MgSc2HfO6 (magnesium scandium hafnium oxide) [No. 146], V_{Sc}^0 defect (site 1 of 2), calculated in a cell of 40 atoms by DFT-r2SCAN → mean radial shift ⟨Δr⟩ of the defect's first neighbours (negative if inward) 0.212 Å, largest atomic shift in the host crystal 0.299 Å
Rb5AgSb2 (rubidium silver antimonide) [No. 166], V_{Rb}^0 defect (next to 8 Rb and 6 Sb), calculated in a cell of 32 atoms by DFT-r2SCAN → mean radial shift ⟨Δr⟩ of the defect's first neighbours (negative if inward) -0.083 Å, largest atomic shift in the host crystal 0.322 Å
Fe-Ga compound Fe5Ga3 [No. 65], V_{Fe}^0 defect (site 1 of 3), calculated in a cell of 32 atoms by DFT-r2SCAN → mean radial shift ⟨Δr⟩ of the defect's first neighbours (negative if inward) -0.029 Å, largest atomic shift in the host crystal 0.138 Å
Ti-Nb-Zn compound TiNbZn4 [No. 216], Ti_{Zn}^0 defect, calculated in a cell of 24 atoms by DFT-r2SCAN → mean radial shift ⟨Δr⟩ of the defect's first neighbours (negative if inward) 0.047 Å, largest atomic shift in the host crystal 0.055 Å
Zr2PdNiCu2Ga2 [P-4m2], neutral Ni-on-Ga antisite, 32-atom cell by DFT-r2SCAN → mean radial shift ⟨Δr⟩ of the defect's first neighbours (negative if inward) -0.010 Å, largest atomic shift in the host crystal 0.235 Å
ordered Ga0.125Al0.875As0.5Sb0.5 [No. 160], V_{As}^0 defect (site 1 of 4), calculated in a cell of 48 atoms by DFT-r2SCAN → mean radial shift ⟨Δr⟩ of the defect's first neighbours (negative if inward) -0.152 Å, largest atomic shift in the host crystal 0.531 Å
Ca-Au-Bi compound Ca8AuBi5 [No. 82], Bi_{Ca}^0 defect (site 2 of 2), calculated in a cell of 28 atoms by DFT-PBEsol → mean radial shift ⟨Δr⟩ of the defect's first neighbours (negative if inward) -0.021 Å, largest atomic shift in the host crystal 0.268 Å
Y-Ni-Ga-Sn compound Y3NiGa3Sn2 [No. 157], Ga_{Sn}^0 defect, calculated in a cell of 27 atoms by DFT-r2SCAN → mean radial shift ⟨Δr⟩ of the defect's first neighbours (negative if inward) -0.090 Å, largest atomic shift in the host crystal 0.149 Å
Ag3BiTe4 (silver bismuth telluride) [No. 12], Ag_{Te}^0 defect (next to 5 Ag and 1 Bi), calculated in a cell of 24 atoms by DFT-r2SCAN → mean radial shift ⟨Δr⟩ of the defect's first neighbours (negative if inward) -0.072 Å, largest atomic shift in the host crystal 0.260 Å
Nb3MoS7Se [No. 160], V_{S}^0 defect (site 4 of 7), calculated in a cell of 36 atoms by r2SCAN+rVV10 → mean radial shift ⟨Δr⟩ of the defect's first neighbours (negative if inward) 0.197 Å, largest atomic shift in the host crystal 0.584 Å
Zr3Pd4Ge2Si2 [No. 12], Pd_{Ge}^0 defect, calculated in a cell of 33 atoms by DFT-r2SCAN → mean radial shift ⟨Δr⟩ of the defect's first neighbours (negative if inward) 0.012 Å, largest atomic shift in the host crystal 0.185 Å
LaRh6Ge4 (lanthanum rhodium germanide) [No. 187], V_{Ge}^0 defect (9-fold site), calculated in a cell of 33 atoms by DFT-r2SCAN → mean radial shift ⟨Δr⟩ of the defect's first neighbours (negative if inward) -0.096 Å, largest atomic shift in the host crystal 0.175 Å
Pt3Au2Cu4 [C2/m], neutral Cu-on-Pt antisite (next to 3 Au, 6 Cu and 3 Pt), 36-atom cell by DFT-r2SCAN → mean radial shift ⟨Δr⟩ of the defect's first neighbours (negative if inward) -0.032 Å, largest atomic shift in the host crystal 0.105 Å
CoNi7Ge4 (cobalt nickel germanide) [No. 6], V_{Ni}^0 defect (site 3 of 7), calculated in a cell of 24 atoms by DFT-r2SCAN → mean radial shift ⟨Δr⟩ of the defect's first neighbours (negative if inward) -0.036 Å, largest atomic shift in the host crystal 0.207 Å
ordered Ga0.25Al0.75P0.75As0.25 [No. 38], Ga_{As}^0 defect, calculated in a cell of 32 atoms by DFT-r2SCAN → mean radial shift ⟨Δr⟩ of the defect's first neighbours (negative if inward) 0.042 Å, largest atomic shift in the host crystal 0.093 Å
Hf-Fe-In compound HfFeIn5 [No. 47], Hf_{Fe}^0 defect, calculated in a cell of 28 atoms by DFT-r2SCAN → mean radial shift ⟨Δr⟩ of the defect's first neighbours (negative if inward) 0.125 Å, largest atomic shift in the host crystal 0.132 Å
GaAl6PAs6 [No. 160], V_{As}^0 defect (site 2 of 6), calculated in a cell of 42 atoms by DFT-r2SCAN → mean radial shift ⟨Δr⟩ of the defect's first neighbours (negative if inward) -0.256 Å, largest atomic shift in the host crystal 0.416 Å
ordered Sn0.1Ge0.2Si0.7 [No. 44], Si_{Sn}^0 defect, calculated in a cell of 50 atoms by DFT-r2SCAN → mean radial shift ⟨Δr⟩ of the defect's first neighbours (negative if inward) -0.176 Å, largest atomic shift in the host crystal 0.177 Å
Ti2CrN3 (titanium chromium nitride) [No. 164], V_{N}^0 defect (site 2 of 3), calculated in a cell of 48 atoms by DFT-r2SCAN → mean radial shift ⟨Δr⟩ of the defect's first neighbours (negative if inward) 0.030 Å, largest atomic shift in the host crystal 0.048 Å
AuHS [Aem2], neutral S-on-Au antisite, 48-atom cell by r2SCAN+D3(BJ) → mean radial shift ⟨Δr⟩ of the defect's first neighbours (negative if inward) 0.097 Å, largest atomic shift in the host crystal 0.149 Å
La4Ge3 (lanthanum germanide) [No. 220], V_{La}^0 defect, calculated in a cell of 28 atoms by DFT-r2SCAN → mean radial shift ⟨Δr⟩ of the defect's first neighbours (negative if inward) -0.012 Å, largest atomic shift in the host crystal 0.459 Å
YPt2Al [R-3m], neutral Al-on-Pt antisite, 32-atom cell by DFT-r2SCAN (remark: doubtful: the cell, or its vacuum, may be too small for this result) → mean radial shift ⟨Δr⟩ of the defect's first neighbours (negative if inward) 0.068 Å, largest atomic shift in the host crystal 1.245 Å
MnPd5Si [P4/mmm], neutral Pd vacancy (11-fold site), 28-atom cell by DFT-r2SCAN (remark: doubtful: a label or description may not fit the structure that was computed) → mean radial shift ⟨Δr⟩ of the defect's first neighbours (negative if inward) -0.004 Å
ZnInF5 (zinc indium fluoride) [No. 15], V_{In}^0 defect, calculated in a cell of 28 atoms by DFT-r2SCAN → mean radial shift ⟨Δr⟩ of the defect's first neighbours (negative if inward) 0.252 Å, largest atomic shift in the host crystal 0.481 Å
ordered In0.75Ga0.25Te0.75S0.25 [No. 8], S_{In}^0 defect (4-fold site), calculated in a cell of 32 atoms by DFT-r2SCAN → mean radial shift ⟨Δr⟩ of the defect's first neighbours (negative if inward) 0.087 Å, largest atomic shift in the host crystal 0.732 Å
Pd-Al compound PdAl3 [No. 62], V_{Al}^0 defect (site 2 of 2), calculated in a cell of 32 atoms by DFT-r2SCAN → mean radial shift ⟨Δr⟩ of the defect's first neighbours (negative if inward) -0.057 Å, largest atomic shift in the host crystal 0.205 Å
SnGe5 (tin germanide) [No. 4], V_{Ge}^0 defect (site 4 of 5), calculated in a cell of 24 atoms by DFT-r2SCAN → mean radial shift ⟨Δr⟩ of the defect's first neighbours (negative if inward) 0.241 Å, largest atomic shift in the host crystal 0.994 Å
SrBi2O6 (strontium bismuth oxide) [No. 162], Sr_{Bi}^0 defect, calculated in a cell of 27 atoms by DFT-r2SCAN → mean radial shift ⟨Δr⟩ of the defect's first neighbours (negative if inward) 0.248 Å, largest atomic shift in the host crystal 0.257 Å
ZrTiN2 [I41/amd], neutral N vacancy, 32-atom cell by DFT-r2SCAN → mean radial shift ⟨Δr⟩ of the defect's first neighbours (negative if inward) 0.050 Å, largest atomic shift in the host crystal 0.099 Å
MgHg3Te4 [Pmn21], neutral Te vacancy (site 2 of 3), 32-atom cell by DFT-HSE06 → mean radial shift ⟨Δr⟩ of the defect's first neighbours (negative if inward) -0.030 Å, largest atomic shift in the host crystal 0.924 Å
potassium manganese trichloride (KMnCl3) [No. 140], V_{Cl}^0 defect (2-fold site), calculated in a cell of 30 atoms by DFT-PBEsol → mean radial shift ⟨Δr⟩ of the defect's first neighbours (negative if inward) 0.241 Å, largest atomic shift in the host crystal 0.241 Å
ordered Mg2Sn0.5Si0.5O4 [No. 156], V_{O}^0 defect (site 4 of 4), calculated in a cell of 42 atoms by DFT-r2SCAN → mean radial shift ⟨Δr⟩ of the defect's first neighbours (negative if inward) 0.092 Å, largest atomic shift in the host crystal 0.429 Å